Calculated properties

At the LAK on r2SCAN geometries level, a Ga atom (bonded to 4 O; 3.84 Å from the defect) at an O vacancy holding one H (charge -1; as H on metal; the missing O was bonded to 2 In and 1 Ga; nearest metals Ga at 1.8 Å, In at 2.2 Å, In at 2.5 Å, Ga at 3.2 Å and In at 3.5 Å) in underdense amorphous InGaZnO<sub>4</sub> of density 5.24 g/cm³ (remark: such values missed their lab check; a learned potential made the glass; metals trap two of the electrons, and in HSE06 such forms are almost never as stable as charge +1; includes a lasting rearrangement of the glass) shows a quadrupole coupling C_Q of ⁷¹Ga of -27.0 MHz.